Calculated properties

Calculations on a neutral H interstitial in Ta2AlC MAX phase [P63/mmc] (32-atom cell) with PBEsol yield a density of states N(E) averaged over approximately E_F ± 0.4 eV of 0.315 states/eV per atom. Calculations on Fe substituting for Ni in Ru2NiCu [P2/m] (1 in 8) with PBEsol yield a density of states N(E) averaged over approximately E_F ± 0.4 eV of 1.245 states/eV per atom, an electron spin polarization in an energy window around E_F of -0.20 %, a total magnetization of the cell of 2.741 μB and a maximum site-projected spin moment of 2.527 μB. Calculations on a neutral Ge vacancy (site 5 of 5) in Sn2Ge5Si [Pm] (32 atoms per supercell) with PBEsol yield a density of states N(E) averaged over approximately E_F ± 0.4 eV of 0.234 states/eV per atom. Calculations on a neutral Mn-on-Al antisite (next to 9 Al and 2 Co) in MnCoAl12 [Amm2] (42-atom cell) with r2SCAN+rVV10 (remark: doubtful) yield a density of states N(E) averaged over approximately E_F ± 0.4 eV of 0.304 states/eV per atom, an electron spin polarization in an energy window around E_F of -5.72 %, a total magnetization of the cell of 4.288 μB and a maximum site-projected spin moment of 3.669 μB. With HSE03, we obtain for In on the Rh site in WRh3 [P6_3/mmc] (1/18 substitution) (remark: doubtful: the average over energy may be far from the value at the Fermi level itself, and can even change the other way) a density of states N(E) averaged over approximately E_F ± 0.4 eV of 0.550 states/eV per atom. With r2SCAN, we obtain for GeCr2VSe2S4 [P1] a density of states N(E) averaged over approximately E_F ± 0.4 eV of 0.286 states/eV per atom, an electron spin polarization in an energy window around E_F of 41.41 % and a maximum site-projected spin moment of 2.990 μB. With AM05, we obtain for a neutral Cu vacancy in Cu2InO4 [I41/a] (28-atom cell) a density of states N(E) averaged over approximately E_F ± 0.4 eV of 0.279 states/eV per atom, a total magnetization of the cell of 0.000 μB and a maximum site-projected spin moment of 0.001 μB. Calculations on a neutral Nb vacancy in Nb4Pd5 [I4/mmm] (27 atoms per supercell) with r2SCAN yield a density of states N(E) averaged over approximately E_F ± 0.4 eV of 0.799 states/eV per atom.